Simulation summary

- Ta3Co2Au2 (space group I4/mmm): r2SCAN meta-GGA shear modulus 62 GPa, Young's modulus 168 GPa